{"compound": "AuSbTe(110)", "space_group": "C2/c", "system": "8.4 Å film", "method": "HSE06", "surface energy [J/m²]": 0.1}
{"compound": "SrLaTeSe(11-20)", "space_group": "R3m", "system": "8.8 Å film", "method": "r2SCAN", "surface energy [J/m²]": 0.8}